Crystal	Symmetry	Functional	Result
cubic HfIrNbTi	F-43m, no. 216	DFT (PBEsol)	elastic Debye temperature 299.7 K
Hf2NbVN2	Pm	SevenNet-l3i5 (machine-learned potential)	energy of formation -1.02 eV/atom
MgHg2Zn2Se5	Imm2	HSE06 hybrid DFT	theoretical band gap 1.10 eV
cubic BiIn4Ni4Sb3	P-43m, no. 215	HSE06 hybrid DFT	theoretical band gap 0.00 eV